Computed values

SrCu2O4 [I41/a], elements: metals / r²SCAN / energy of the cheapest swap of two unlike atoms 5.10 eV
HfAl8C7 [R-3m], neutral aluminum monovacancy, Al-rich limit / r²SCAN / formation energy 4.43 eV